formula  space group  functional  result
CoGeTe  Pbca  r²SCAN  energy above hull 18 meV/atom; cohesive energy 3.75 eV/atom; density 8.08 g/cm³; formation energy with spin-orbit coupling -0.116 eV/atom
triclinic CuFe2H2As2O10  P-1, no. 2  r2SCAN+U  energy above hull 86 meV/atom; density 4.31 g/cm³